Simulation summary

formula; system; theory; remark; E_pot − E_pot(slab at rest, projectile at ∞) [eV]
β-Si3N4(0001) with 6.0 NH2 and 6.0 NH per nm², after 6.0 exchanges per nm² of NH2 for F; one impact of a neutral 25 eV Ar atom, incident along the normal, on a line that passes 0.14 Å from H 0.7 Å above the top and 0.53 Å from N 0.2 Å below the top, slab at 0 K, at the moment of the greatest force on the projectile; PBEsol on r²SCAN geometries; "not checked against measurements; one trajectory, not a mean"; 10.88